Computed values

- 4H-SiC, Se<sub>C</sub> defect, C_h site, net magnetic moment 1 μB when the charge is +1 and 0 μB when it is 0: DFT-r2SCAN (remark: such values missed their lab check) energy released on relaxing charge state +1 from the equilibrium geometry of charge state 0 to its own 0.48 eV, Huang–Rhys factor on the q = +1 potential energy surface, starting from the q = 0 structure 8.9, ħΩ (charge +1, +1/0 configuration coordinate) 48 meV, energy released on relaxing charge state 0 from the equilibrium geometry of charge state +1 to its own 0.29 eV, Huang–Rhys factor on the q = 0 potential energy surface, starting from the q = +1 structure 5.0, ħΩ (charge 0, +1/0 configuration coordinate) 46 meV
- the reaction Mo(CO)6* → Mo(CO)5* + CO* on Si-terminated Mo3Si(110): harmonic transition-state theory on r²SCAN+rVV10//rev-vdW-DF2 (remark: the same calculation in rev-vdW-DF2 missed its lab check on barriers; a bond is so stretched that an adsorbate may be little more than its pieces) common logarithm of the rate constant of the back reaction in s⁻¹ per site, at 300 °C and unit coverages -12.7